Simulation summary

gas-phase reaction vtms → Si(CH2)(CH3)(CHCH2) + CH4, vtms: vinyltrimethylsilane, SiC5H12 by r²SCAN-D4//PBE0-D3(BJ) (remark: the same calculation in ωB97M-V missed its lab check on main-group barriers) => activation enthalpy at 298 K (one step) 350.0 kJ/mol
SiC adsorbed on Ru/Si-terminated CsCl-type RuSi(110) by RPBE//rev-vdW-DF2 (remark: the same calculation in rev-vdW-DF2 missed its lab check) => formation energy (against CH4(g), SiH4(g) and H2(g)) 2.56 eV
Cu2O(100) with a bridging OH density of 5.6 nm⁻², as a model of the native oxide on Cu, reaction O-H* + Mo(NMe2)4 → O-Mo(NMe2)3* + HNMe2 (Mo(NMe2)4 = tetrakis(dimethylamido)molybdenum), in-plane cell area 1.43 nm², pressure of the gas 10 Pa by transition-state theory on optB88-vdW//r²SCAN+rVV10 (remark: r2SCAN+rVV10 missed its lab check on sticking probabilities) => Arrhenius activation energy of the reaction from the adsorbed state (250 °C) 0.38 eV, log10 of the rate constant of the reaction from the adsorbed state in s⁻¹ (250 °C) 7.1, log10 of the reverse rate constant in s⁻¹ (250 °C) 4.1, log10 of the reaction probability per collision (250 °C) -0.8
Si (Fd-3m) with Ga on 0.463% of the Si sites (2.3×10²⁰ cm⁻³), periodic array of neutral dopants, at the undoped r2SCAN lattice, no spin-orbit coupling by DFT (r2SCAN) (remark: not checked against measurements) => band velocity relative to the undoped band's (corrected for the array's band folding, at the Fermi surface) 0.97, spectral weight kept by the unfolded band (at the Fermi surface) 90 %, share of the band on Ga (at the Fermi surface) 3.2 %, share of the band on the replaced atom before doping (at the Fermi surface) 0.5 %
a regular Si-O bond near the interface of amorphous La2O3 on amorphous SiO2, 2.7 Å into the amorphous SiO2 from interface 1, total charge 0, reaction: Si-O + a free H atom → Si• + H-O by r²SCAN+rVV10 (remark: one path at one site in one model; an end point may not be fully relaxed; may include a change elsewhere in the stack; more than one step, with one saddle converged; not checked against measurements) => reverse barrier 0.28 eV
Al-terminated Al3Ta(110) with an adsorbed Br atom by RPBE//rev-vdW-DF2 (remark: the same calculation in rev-vdW-DF2 missed its lab check) => adsorption energy (negative if bound) -3.04 eV, formation energy (against HBr(g) and H2(g)) -1.45 eV
reaction Rh(CH2CHCH2)(CO)* → Rh(CH2CHCH2)* + CO* on Si-terminated MnP-type RhSi(011) (axes b < a < c) by harmonic transition-state theory on RPBE//rev-vdW-DF2 (remark: only an estimate, as no saddle converged) => log10 of the forward rate constant in s⁻¹ (200 °C) -2.8, log10 of the forward rate constant in s⁻¹ (300 °C) -0.2, log10 of the forward rate constant in s⁻¹ (400 °C) 1.6, log10 of the backward rate constant in s⁻¹ (300 °C, per site at unit coverages) 3.1
vacuum-separated HfO2 (010) slab containing 6 cation planes and constructed from the non-centrosymmetric orthorhombic structure (space group Pca2_1), c as the polar axis, uptake of 3 H2O per surface in a 26 Å² cell by PBEsol on r²SCAN+rVV10 geometries (remark: not checked against measurements; some molecules are loosely bound and turn easily; sensitive to the arrangement of H) => magnitude of the difference between its faces' vacuum levels 0.04 eV
H⁻ production by DEA to gas-phase GeH2(CF3) with GeH(CF3) as the neutral fragment by B2GP-PLYP-D3(BJ)//ωB97X-D3(BJ) (remark: not checked against measurements) => thermochemical threshold energy at 0 K 1.76 eV
ZrO2 with the monoclinic P21/c structure and 12.5% cationic substitution by Ce, unstressed, disorder represented by a single Zr28Ce4O64 quasirandom cell by DFT (LDA) (remark: not checked against measurements) => mean optical permittivity 5.56
gaseous GeF4(OMe2), name: (dimethyl ether)tetrafluorogermanium by ωB97M-V//ωB97X-D3(BJ) => O 2p share of the orbital emptied by vertical ionization 64 %, H 1s share of the orbital emptied by vertical ionization 21 %, C 2p share of the orbital emptied by vertical ionization 10 %, F 2p share of the orbital emptied by vertical ionization 4 %, root-mean-square radius of the orbital emptied by vertical ionization 1.5 Å
polar orthorhombic (Pca21) Hf0.5Zr0.5O2 with Gd on 6.25% of the cation sites and compensating vacancies on 1.56% of the O sites, (001) film at -1% biaxial strain, one quasi-random Hf15Zr15Gd2O63 cell, uniform polarization reversal with the polar and spacer layers swapping roles by HSE06 on r²SCAN+rVV10 geometries (remark: 4f levels left out) => calculated band gap (at the transition state) 5.2 eV
methylated amorphous SiO2 as a model for SiOCH, with 2.8 Si–CH3 nm⁻² and 1.4 OH nm⁻², inhibitor layer of trimethoxy(propyl)silane (bound by Si(nPr)(OMe)3 + H* → SiC5H13O2* + CH4O), 1.45 nm² supercell by ωB97M-V//r²SCAN+rVV10 (remark: r2SCAN+rVV10 missed its lab check on layers' densities and losses; another form might fill its gaps; one patch of a glass that a learned potential made; the slab may have a lower form; this layer may not form) => reaction energy per added molecule (from 0 to 0.7 per nm²) -0.81 eV, reaction energy per added molecule (from 0.7 to 1.4 per nm²) 0.43 eV
gaseous AlCl(OSiMe3)⁺, singlet, rearranged, cation of: chloro(trimethylsiloxo)aluminium by ωB97X-D3(BJ) => Al-Cl distance 2.022 Å, Al-O distance 1.686 Å
polar orthorhombic (Pca21) Hf0.5Zr0.5O2 with Ce on 18.8% of the cation sites, zero stress, single Hf13Zr13Ce6O64 SQS, single domain, axis 1 ∥ long axis, axis 3 ∥ P (fluorite reference) by DFT (r2SCAN) (remark: not checked against measurements) => piezoelectric constant d33 -1.8 pm/V, piezoelectric constant d31 -2.9 pm/V, piezoelectric constant d32 -2.1 pm/V, piezoelectric constant d15 -2.4 pm/V, piezoelectric constant d24 8.7 pm/V, piezoelectric constant d33,f of a clamped film (along c) -3.43 pm/V
gaseous GaCl2(NEtMe), name: dichloro(ethylmethylamido)gallium by ωB97M-V without VV10//ωB97X-D3(BJ) => dipole moment 2.72 D
m-HfO2 (-111) slab in vacuum (P21/c, 6 cation layers), bare, doped with 1 Ti for Hf per 44 Å² cell, dopants in the second cation layer by LDA on r²SCAN+rVV10 geometries (remark: not checked against measurements) => solution energy (taking up rutile TiO2 and giving off monoclinic HfO2) 0.336 eV per Ti, change on doping in the vacuum-level step (face near the dopants minus far face) 0.04 eV
HF-assisted hydrolysis of the Si–O bond in the SiO2 cluster model Si(OH)2F-OSi(OH)3 in aqueous solution, 3 additional explicit water molecules, 1 M etchant, associative pathway, not the lowest path found by PBE0-D3(BJ)/SMD//B3LYP-D4 (remark: this method missed its lab check) => Gibbs energy barrier at 25 °C (largest rise from the reactants or any minimum reached first) 81.7 kJ/mol
gaseous RuO2H2, name: dihydridodioxoruthenium by ωB97X-D3(BJ) => Hirshfeld charge on the Ru atom 0.65 e, Hirshfeld charge on each O atom -0.29 e, Hirshfeld charge on each H atom -0.03 e
underdense amorphous InGaZnO4 of density 5.24 g/cm³, O atom (bonded to 2 In and 1 Zn; 3.13 Å from the defect) at an O vacancy holding one H (charge -1; as H on metal; the missing O was bonded to 2 In and 1 Zn; nearest metals In at 1.6 Å, In at 1.8 Å, Zn at 2.2 Å, Zn at 2.6 Å and In at 3.4 Å) by DFT (r2SCAN) (remark: such values missed their lab check; a learned potential made the glass; metals trap two of the electrons, and in HSE06 such forms are almost never as stable as charge +1) => quadrupole coupling C_Q of ¹⁷O 5.58 MHz, field-gradient asymmetry η 0.69
an antiparallel bilayer of HfSe2 sliding from AbC AcB to AbC BaC stacking, under a vertical pressure of 2 GPa, sites lettered from the bottom, anions in capitals by HSE06-D3(BJ) on r²SCAN+rVV10 geometries (remark: not checked against measurements) => change in the electrostatic potential step (vacuum above minus below) -136.1 mV, switchable 2D polarization (half the magnitude of the change in the vertical dipole per area) 0.603 pC/m
EtCOOH adsorbed on bare C54-TiSi2(001), coverage 0.64 × 10¹⁴ cm⁻², molecular state by optB88-vdW (remark: the thin slab distorts; the surface is metastable, as it has a lower form; a bond of the surface opens) => shortest bond from adsorbate O to surface Ti 2.16 Å
L12 Al3Sc (space group Pm-3m), Pd on Al's site by RPBE (remark: not checked against measurements) => lowest principal value of the elastic dipole (positive if it expands the crystal) -2.0 eV, middle principal value of the elastic dipole (positive if it expands the crystal) 0.2 eV, highest principal value of the elastic dipole (positive if it expands the crystal) 0.2 eV
Pca2_1 ZrO2:Sn with 6.25% Sn on the cation sublattice and 1.56% uncompensated O vacancies on the O sublattice, zero stress, single Zr30Sn2O63 SQS, single domain, axis 1 ∥ long axis, axis 3 ∥ P (fluorite reference) by hybrid DFT (HSE06) (remark: not checked against measurements) => piezoelectric constant e33 -1.37 C/m², piezoelectric constant e31 -2.37 C/m², piezoelectric constant e32 -1.97 C/m², piezoelectric constant e15 -0.41 C/m², piezoelectric constant e24 0.60 C/m²